We ran HISS on an O vacancy with added H and F near the interface of amorphous SiO2 on amorphous InGaZnO4 (1.3 Å into the amorphous InGaZnO4 from interface 1) (remark: one site in one model; a lower structure may be missing; not checked against measurements) and found that its binding energy (positive if bound) relative to a free H atom and a free F atom (charge +2 before and after) is 8.09 eV, its binding energy (positive if bound) relative to a free H atom and a free F atom (Fermi level at the VBM of amorphous InGaZnO4) is 8.09 eV and its binding energy (positive if bound) relative to a free H atom and a free F atom (Fermi level at mid-gap of amorphous InGaZnO4) is 8.09 eV.